Au2Cd3In in P3m1 was studied in r²SCAN, where its magnetic moment equals 0.00 μB per atom.